{"formula": "β-PbO2", "case": "+0.5% biaxial strain in the (110) plane", "xc": "DFT (LDA)", "calculated energy gap [eV]": 0.0, "expt.": "unstrained PbO2 (β, P42/mnm): optical gap 1.7 eV"}
{"formula": "cesium rubidium lithium phosphide Cs3RbLi2P2", "sg": "Pm, no. 6", "case": "+1.5% uniaxial strain along [100]", "xc": "rev-vdW-DF2", "calculated energy gap [eV]": 0.8}
{"formula": "Cd5SSe2Te2", "sg": "R3m, no. 160", "xc": "DFT-HSE06", "calculated energy gap [eV]": 0.0}
{"formula": "scandium indium aluminum nitride Sc2InAlN4", "sg": "P4mm, no. 99", "xc": "DFT-r2SCAN", "calculated energy gap [eV]": 0.6}
{"formula": "Ni-Ag compound Ni5Ag3", "sg": "Cmmm, no. 65", "case": "on the lattice of Pd5Ag3", "xc": "AM05", "calculated energy gap [eV]": 0.0}
{"formula": "tin silicide SnSi3", "sg": "Pmmn, no. 59", "xc": "GW (G0W0@r2SCAN)", "calculated energy gap [eV]": 0.9}
{"formula": "CdZrO3", "sg": "Pnma", "case": "on the lattice of CaZrO3", "xc": "evGW@r2SCAN", "calculated energy gap [eV]": 4.0}
{"formula": "4H-ZnS", "xc": "DFT-HSE06", "calculated energy gap [eV]": 3.4, "expt.": "band gap 3.85 eV (4H)"}
{"formula": "Mo2RhCu", "sg": "P4/mmm", "xc": "DFT-HSE06", "calculated energy gap [eV]": 0.0}
{"formula": "stannite Cu2CdSnS4", "sg": "I-42m", "case": "+3.6% uniaxial strain along [100], other dimensions held", "xc": "DFT-r2SCAN", "calculated energy gap [eV]": 0.2, "expt.": "unstrained Cu2CdSnS4 (tetragonal, I-42m): band gap 1.4 eV"}
{"formula": "Zr2IClBr4", "sg": "Pm", "xc": "vdW-DF-cx", "calculated energy gap [eV]": 0.0}
{"formula": "In7P2As2Sb3", "sg": "R3m, no. 160", "xc": "PBEsol+D3", "calculated energy gap [eV]": 0.0}
{"formula": "Li2Ta2SeS3", "sg": "P3m1, no. 156", "case": "+1.5% uniaxial strain along [1-100], other dimensions held", "xc": "HISS", "calculated energy gap [eV]": 1.2}
{"formula": "HfZr3Hg2", "sg": "P4mm", "case": "on the lattice of HfZr3Pt2", "xc": "DFT-HSE06", "calculated energy gap [eV]": 0.0}
{"formula": "Na2GeBr2Cl2", "sg": "Cmmm, no. 65", "case": "+3% uniaxial strain along [010], other dimensions held", "xc": "HLE16", "calculated energy gap [eV]": 3.7}
{"formula": "magnesium aluminum selenide MgAl2Se4", "sg": "I-42m, no. 121", "xc": "DFT-HSE06", "calculated energy gap [eV]": 3.1}
{"formula": "hafnium zirconium titanium sulfide HfZrTiS6", "sg": "P3m1, no. 156", "case": "-0.75% uniaxial strain along [11-20]", "xc": "HISS", "calculated energy gap [eV]": 1.5}
{"formula": "Ta-Nb-Pd compound Ta3NbPd4", "sg": "I4/mmm, no. 139", "xc": "DFT-HSE06", "calculated energy gap [eV]": 0.0}
{"formula": "lithium scandium carbide LiScC", "sg": "F-43m, no. 216", "xc": "DFT-HSE06", "calculated energy gap [eV]": 1.7}
{"formula": "zirconium copper palladium arsenide Zr4CuPdAs6", "sg": "I-42m, no. 121", "xc": "DFT-HSE06", "calculated energy gap [eV]": 0.0}
{"formula": "ZrV3", "sg": "Fm-3m", "case": "on the lattice of TiV3", "xc": "DFT-HSE06", "calculated energy gap [eV]": 0.0}
{"formula": "lutetium scandium aluminum oxide LuSc2AlO6", "sg": "R3, no. 146", "xc": "r2SCAN+D3(BJ)-ATM", "calculated energy gap [eV]": 4.9}
{"formula": "Zr2P2O", "sg": "C2/m, no. 12", "case": "-3% biaxial strain in the (100) plane", "xc": "SG4", "calculated energy gap [eV]": 0.0}
{"formula": "Ni2Sn3", "sg": "P-3m1", "case": "on the lattice of Ni2In3", "xc": "DFT-HSE06", "calculated energy gap [eV]": 0.0}